Calculated properties

PBE+D4 gives B2 MgLi (space group Pm-3m) a mean atomic volume of 19.9 Å³ per atom.